Compound  Space group  Case  Theory  Remark  Result  expt.
GaFeMnAs  P2_1, #4  -  SevenNet-0 (machine-learned potential)  -  bulk modulus B 99 GPa  -
LaFeNi4  P-6m2  Co substituting for Ni (6-fold site), 12.5% Co  PBEsol  -  D(E) averaged from about 0.4 eV below to about 0.4 eV above E_F 1.163 states/eV per atom; spin polarization ratio near the Fermi energy -56.05 %; total magnetic moment per cell 8.599 μB; maximum site-projected spin moment 2.539 μB  -
Ga7Te10  R32  Sn substituting for Ga (site 1 of 3), 1 in 14  PBE  doubtful  lattice parameter a 14.79 angstrom; per-atom volume change ΔV/V_0 2.901 %  -
orthorhombic TiNiSi  Pnma  (100) surface, 12.3 Å film  PET-OMat-S (machine-learned potential)  -  γ_surf 2.5 J/m^2  -
W2TiHfO8  P1, #1  -  PBEsol  -  ΔH_f -2.6 eV per atom  -
AlPtCo2(100)  I4/mmm, #139  5.5 Å film  PBEsol  -  D(E) averaged from about 0.2 eV below to about 0.2 eV above E_F 1.392 states/eV per atom; spin polarization ratio near the Fermi energy -70.57 %; maximum site-projected spin moment 1.452 μB  -
TiPO4  Cmcm, #63  Ge substitutional on P, 25% Ge  PBEsol  -  D(E) averaged from about 0.4 eV below to about 0.4 eV above E_F 0.208 states/eV per atom  -
CdNiCl4  C2/m  sheet, 2 layers  LDA  -  maximum site-projected spin moment 1.381 μB  -
CuIr2  I4/mcm, #140  -  PET-OMAD-S (machine-learned potential)  -  ΔH_f 0.4 eV per atom  -
HfSnSSe3  P3m1  Sb substituting for Se (site 1 of 3), 1 in 12  PBE+D3(BJ)  doubtful: the moment doesn't fit the electron count, so bands are partly filled on this k-mesh  total magnetic moment per cell 0.766 μB; maximum site-projected spin moment 0.129 μB  -
Fe3MnB2  Fmm2, #42  -  PET-OMat-S (machine-learned potential)  -  ΔH_f -0.3 eV per atom  -
Zr2S3Se  P3m1, #156  neutral S vacancy (site 1 of 3), 24-atom cell  PBE+D3(BJ)  -  mean radial displacement of the defect's first coordination shell (positive outward) 0.246 angstrom; maximum host-atom displacement Δr_max 0.916 angstrom  -
rutile GeO2  P42/mnm  (001) surface, 5.8 Å film  PBEsol  -  ionization energy 8.2 eV  -
CdI2-type HfSe2  -  2D slab, 5 layers  PBE+D3(BJ)  -  electron affinity χ 5.1 eV  -
Ti2ZrHfO8  Imm2, #44  -  PBEsol  -  volume 11 Å^3/atom  -
SnPbSTe  R3m, #160  -  PET-OMAD-S (machine-learned potential)  -  bulk modulus B 46 GPa  -
Co2InNa3O6  C2/m, #12  -  PBEsol  -  bulk modulus B 128 GPa  -
Hg2MnS3  I-4m2, #119  Tl substitutional on Hg, 1 in 8  AM05  doubtful  total magnetic moment per cell 0.104 μB; maximum site-projected spin moment 4.186 μB  -
VCsBr3(11-20)  P6_3/mmc, #194  11.2 Å film  SevenNet-l3i5 (machine-learned potential)  not the ground state  γ_surf 0.1 J/m^2  -
Mg4Cd2P2I5Cl  I4/mmm  -  PET-OMat-S (machine-learned potential)  -  bulk modulus B 42 GPa  -
TiSnS4  Imma  (110) surface, 5.0 Å film  LDA  -  electron affinity χ 5.4 eV  -
Ga(010)  Cmce, #64  7.6 Å film  LDA  doubtful: it includes the strain energy of another functional's geometry  γ_surf 1.0 J/m^2  Ga (Cmce): mean surface energy = 0.767 J/m² (283 to 293 K)
AlIn3Sc3N7  Cm, #8  neutral N vacancy (next to 2 Al, 3 In and 1 Sc), 28-atom cell, from the pure elements  LDA  doubtful: it includes the strain energy of another functional's geometry  formation energy 2.8 eV  -
GaYSe3  P3m1, #156  2D slab, 2 layers  LDA  -  energy of cleavage 0.4 J/m^2  -